GeAs₄S₈ (F4̄3m, #216) was studied in r²SCAN+rVV10 (remark: has imaginary modes), where its most imaginary phonon frequency equals -21 cm-1, its highest phonon frequency equals 395 cm-1 and its highest longitudinal phonon frequency at gamma equals 395 cm-1.
Within r²SCAN+rVV10, RhSiTe₃ (R3̄, #148) (T/K = 300) is found to have a frequency below which heat is carried (50%) of 41 cm-1 and a frequency below which heat is carried (90%) of 80 cm-1.
Within HSE06+SOC, positive charge carriers (holes) in NbInO₄ (Pnc2, #30) is found to have a Seebeck coefficient at 300 K (doping 1e+18 per cm³) of 669 μV/K, a Seebeck coefficient at 300 K (doping 1e+19 per cm³) of 471 μV/K, a Seebeck coefficient at 300 K (doping 1e+20 per cm³) of 276 μV/K and a Seebeck coefficient at 300 K (doping 1e+21 per cm³) of 104 μV/K.
Within r²SCAN+SOC, electrons in KAlTe2 (I4/mcm) is found to have a highest power factor over relaxation time (with a coefficient of at least 100 microvolt per K, 300 K) of 2.5 ×10¹⁰ W/(m K² s) and a highest power factor over relaxation time (with a coefficient of at least 100 microvolt per K, 600 K) of 13 ×10¹⁰ W/(m K² s).